Simulation summary

[r2SCAN shifted to the HSE06 gap] LiSrBS3 (#62): onset of direct absorption at 1 per μm = 3.74 eV, calculated onset above band gap = 0.33 eV, onset of direct absorption at 10 per μm = 4.38 eV, direct absorption at 589 nm = 0.00 per μm, efficiency of an ideal solar cell 0.5 μm thick by direct absorption = 0.6 %